Computed values

At the r2SCAN level, an O atom (bonded to 1 In, 1 Ga and 2 Zn; 2.89 Å from the defect) at interstitial H (charge -1; as a hydroxyl; nearest metals Ga at 2.4 Å, Ga at 2.5 Å, Ga at 2.7 Å, In at 2.8 Å and Ga at 2.9 Å) in InGaZnO4 (amorphous) (remark: not checked against measurements; a learned potential made the glass; it may ionize in a larger cell; metals trap two of the electrons, and in HSE06 such forms are almost never as stable as charge +1; without the cell's charged background, about 0.2 eV higher per unit of positive charge; with the core hole its sign may differ) shows an initial-state O 1s core-level shift (CLS) from the mean O binding energy in the defect-free film of 0.17 eV and an initial-state ΔBE(O 1s) vs. the same atom without the defect of 0.14 eV.